AuRh2Co (space group I-4m2)
functional: SevenNet-l3i5 (machine-learned potential)
remark: without LO-TO splitting
maximum zone-center phonon frequency (no LO-TO splitting): 179 cm-1

NbVO5 (space group P4/nmm)
functional: rVV10
remark: without LO-TO splitting
maximum zone-center phonon frequency (no LO-TO splitting): 902 cm-1